Simulation summary

crystal  symmetry  functional  result
BaPd2As2  P4/mmm  DFT-r2SCAN  shortest Pd–As distance 2.56 angstrom; shortest Ba–As distance 3.48 angstrom
Mo3Te2Se4  P-6m2  r2SCAN+rVV10  shortest Mo–Se distance 2.54 angstrom; shortest Mo–Te distance 2.69 angstrom
SrWN3  P1  DFT-r2SCAN  first-neighbor distance r(N–N) 1.45 angstrom; shortest W–N distance 1.78 angstrom; shortest Sr–N distance 2.57 angstrom
In3PO4  P63  DFT-r2SCAN  shortest P–O distance 1.55 angstrom; shortest In–O distance 2.39 angstrom
CsAgUS3  Cmcm  r2SCAN+rVV10  shortest Ag–S distance 2.47 angstrom; shortest U–S distance 2.75 angstrom; shortest Cs–S distance 3.50 angstrom
Ag2NiF4  Pbam  r2SCAN+U  shortest Ni–F distance 1.98 angstrom; shortest Ag–F distance 2.36 angstrom
Sc3IrO7  C2221  DFT-r2SCAN  shortest Ir–O distance 1.91 angstrom; shortest Sc–O distance 2.08 angstrom
BaPr2ZnO5  I4/mcm  DFT-r2SCAN  shortest Zn–O distance 1.95 angstrom; shortest Pr–O distance 2.34 angstrom; shortest Ba–O distance 2.90 angstrom